First-principles data

| Formula | Case | Method | Remark | IR intensity per cell with the field normal to the surface [km/mol] |
|---|---|---|---|---|
| Q³ α-cristobalite SiO2(101) surface (4.9 SiOH nm⁻²) | band of the C-C stretch of CH bonded to two C and Ru (mixed with the bend of CH bonded to two C and Ru; the lower in wavenumber of 2 such; 2 modes per cell) at the reacting site after the step O-H* + Ru(EtCp)(dmpd) → O-Ru(EtCp)* + Hdmpd (dmpd = 2,4-dimethylpentadienyl), 1.6 nm² cell | r2SCAN+rVV10 | not checked against measurements; the product may have lower forms | 0.4 |
| clean Si(111)-2×2 with adatoms | band of the symmetric Ge-H stretch of GeH3 bonded to Si (one mode per cell) at the reacting site after the step GeH4(g) → GeH3* + H* (at an adatom and the nearest rest atom (bare Si and bare Si)), 1.5 nm² cell | r2SCAN+rVV10 | not checked against measurements; this method's intensities are noisy on Si and Ge, and weak ones by twofold or more; the product may have lower forms | 72 |
| amorphous Si3N4 with 4.3 F and 4.3 NH per nm² | band of the Si-F stretch of F bonded to Si (the lower in wavenumber of 2 such; 4 modes per cell), 1.2 nm² cell | r2SCAN+rVV10 | not checked against measurements; one small patch, and a learned potential made the glass; less sure, as it couples to atoms that were held | 74 |